First-principles data

- the gas-phase dissociative electron attachment e⁻ + SF3Cl → SF3⁻ + Cl: r2SCAN-D4//ωB97X-D3(BJ) (remark: not checked against measurements) thermochemical threshold energy at 0 K -0.32 eV
- gas-phase DEA reaction CHBrI2 + e⁻ → CHI2 + Br⁻: r2SCAN-D4//ωB97X-D3(BJ) (remark: not checked against measurements) thermochemical threshold energy at 0 K -0.99 eV